Simulation summary

## cubic lanthanum dihydride
WC results
density of states within about 0.2 eV of the Fermi level: 0.319 states/eV per atom
mean Fermi velocity: 5.065 10⁵ m/s

## AgCdSb in F4̄3m, no. 216
PBEsol results
volume: 23.4 Å³ per atom